Calculated properties

Task: estimate the DFT (LDA) result for Ag1 B1 S1 Se1 (Cc).
Answer: ΔH_f -0.1 eV per atom

Task: estimate the DFT-r2SCAN result for Ba1 S2 Sn1 (Pm).
Answer: ΔH_f -1.5 eV per atom

Task: estimate the SevenNet-0 (machine-learned potential) result for P2 Sc1 Ta1 (P4/mmm).
Answer: ΔH_f -1.1 eV per atom

Task: estimate the DFT (LDA) result for Ge2 Si4 Ta2 Zr1 (C222) (remark: doubtful: it includes the strain energy of another functional's geometry).
Answer: ΔH_f -0.5 eV per atom

Task: estimate the r²SCAN+D3(BJ)-ATM result for AlGaS3 (Cc) (remark: doubtful: it includes the strain energy of another functional's geometry).
Answer: ΔH_f -1.1 eV per atom

Task: estimate the DFT-PBEsol result for Pd1 Si1 Zr1 (P-62m).
Answer: ΔH_f -1.0 eV per atom

Task: estimate the DFT-PBEsol result for Hg4 S1 Se1 Te2 (R3m).
Answer: ΔH_f -0.1 eV per atom

Task: estimate the DFT-HSE06 result for Mo1 Rh2 (Immm).
Answer: ΔH_f -0.2 eV per atom

Task: estimate the r²SCAN-L result for palladium silicide (Immm) (remark: doubtful: it includes the strain energy of another functional's geometry).
Answer: ΔH_f -0.4 eV per atom
When Pd2Si (P-62m) is measured, the formation enthalpy is -240 kJ/mol (298 K).

Q: What does mBEEF give for Al3 In2 P2 Sb3 (R3m)?
A: The ΔH_f is -0.3 eV per atom.

Q: What does PET-MAD-S 1.6 (machine-learned potential) give for C4 Mo3 Ti4 W1 (R3m)?
A: The ΔH_f is -0.5 eV per atom.

Q: What does DFT-PBEsol give for Ga4 Mn1 (Im-3m)?
A: The ΔH_f is -0.2 eV per atom.